Bi2S3, sheet, two layers, parallel, S over Bi by PET-MAD-S 1.6+D3(BJ) (machine-learned potential) → binding energy per unit area between the two layers 0.321 J m⁻²
PtSe2, isolated sheet, 2L, θ = 180°, Se aligned over a deeper Se atom by PBE+D3(BJ) (remark: doubtful) → E_vac − E_CBM 4.4 eV
Ti2TaNbRu4 [P4/mmm], 2/2 SL by MACE-MPA-0 (machine-learned potential) → enthalpy of formation -0.5 eV atom⁻¹
MoTe2, isolated sheet, 2L, θ = 180°, Te atop Te by MS2 → ionization energy 5.0 eV